When ZnGeF6 (R-3) is calculated with r2SCAN, the ΔH_f is -2.65 eV atom⁻¹. When Ba2 Ga1 Ge1 P1 (P21/m) is calculated with HSE06, the ΔH_f is -0.81 eV atom⁻¹. When Bi2 Mg1 O6 Sn1 (R3) is calculated with r2SCAN, the ΔH_f is -1.78 eV atom⁻¹. When La4 Li1 Ni1 O8 (Cmmm) is calculated with r²SCAN+U, the ΔH_f is -3.16 eV atom⁻¹. When As1 In2 P1 (I-42d) is calculated with HSE06+D3, the ΔH_f is -0.29 eV atom⁻¹. We ran r2SCAN on Mo2 Ti2 V1 (R-3m) and found that its ΔH_f is -0.07 eV atom⁻¹. We ran r²SCAN+rVV10 on Cu2 S4 Ta1 Tl1 (Ama2) and found that its ΔH_f is -0.74 eV atom⁻¹. We ran r²SCAN+rVV10 on In4GeSe4 (Pa-3) and found that its ΔH_f is -0.57 eV atom⁻¹. When Cs1 Pd2 Sb1 (P63/mmc) is calculated with r²SCAN+rVV10, the ΔH_f is -0.42 eV atom⁻¹. We ran r2SCAN on Mg3 S2 Se1 (Cc) and found that its ΔH_f is -1.58 eV atom⁻¹. We ran r2SCAN on Hf1 In2 O5 (Pnma) and found that its ΔH_f is -2.47 eV atom⁻¹. We ran r2SCAN on Ni1 Ru3 Zr4 (Im-3m) and found that its ΔH_f is -0.60 eV atom⁻¹. When C5 Hf4 Ti1 (I4/m) is calculated with r2SCAN, the ΔH_f is -1.04 eV atom⁻¹. We ran r²SCAN+U on Cs2NaCrF6 (R-3m) and found that its ΔH_f is -3.14 eV atom⁻¹. We ran r²SCAN+rVV10 on BiSc3Te3 (P21/m) and found that its ΔH_f is -1.23 eV atom⁻¹. We ran r²SCAN+rVV10 on Cu2CdGeTe2Se2 (Fmm2) and found that its ΔH_f is -0.28 eV atom⁻¹. We ran r²SCAN+U on O9 Sn1 V3 (Cc) and found that its ΔH_f is -2.19 eV atom⁻¹. We ran HSE06+D3 on defect chalcopyrite ZnGa2S4 and found that its ΔH_f is -0.89 eV atom⁻¹. We ran r²SCANh on Cs2Ti5O11 (C2/m) and found that its ΔH_f is -3.17 eV atom⁻¹. When Co10 Ge3 O16 (R-3m) is calculated with r²SCAN+U+rVV10, the ΔH_f is -1.49 eV atom⁻¹. When Si3C (P-4m2) is calculated with r2SCAN, the ΔH_f is 0.26 eV atom⁻¹. We ran r2SCAN on Ag2CdGeTe4 (I-42m) and found that its ΔH_f is -0.21 eV atom⁻¹. We ran r2SCAN on Ga3 Nd2 Zn2 (Cmcm) and found that its ΔH_f is -0.65 eV atom⁻¹. We ran PBEsol on Co1 Sc2 Zr1 (Pnma) and found that its ΔH_f is -0.22 eV atom⁻¹.